DFT results

LiCuSi2B12 [Pc], (010) surface
functional: r2SCAN
surface energy: 2.8 J m⁻²

pyrochlore Gd₂Sn₂O₇, (111) surface plane
functional: r2SCAN
remark: may be polar
surface energy: 1.7 J m⁻²

SrCaBiTaO6 [P21], (001) surface
functional: r2SCAN
surface energy: 1.0 J m⁻²

KBTeO₅ [Pna2₁]
functional: r2SCAN
formation energy per atom: -1.8 eV per atom